Simulation summary

Ti at the coincidence-site interface joining Rh(111) to TiN(001), solute coverage 1 atom per 1.00 nm², 16:11 coincidence cell, 4.3° rotation, TiN strained 2.4% and -0.8% by PBEsol (remark: not checked against measurements; an idealized interface, with no sites tried inside the TiN) => segregation energy from a substitutional site in bulk Rh (negative if bound) (most stable site) -0.17 eV
indium at the coincidence-lattice interface of rhodium (111) with the (0001) face of β-phase Si3N4, substituting for Rh 1.1 Å from the interface plane, one solute atom per 1.56 nm², matched at 25:3 surface cells, rotated by 30°, Si3N4 strained by 2% and 2% by r2SCAN (remark: not checked against measurements; an idealized interface, with no sites tried inside the Si3N4) => segregation energy from a substitutional site in bulk Rh (negative if bound) -0.65 eV
Ni at the Rh(111)/TaN(0001) coincidence interface with N-terminated WC-type TaN, solute coverage 1 atom per 1.00 nm², 16:13 coincidence cell, 13.9° rotation, TaN strained 1.5% and 1.5% by r2SCAN (remark: not checked against measurements; an idealized interface, with no sites tried inside the TaN) => segregation energy from a substitutional site in bulk Rh (negative if bound) (most stable site) -0.44 eV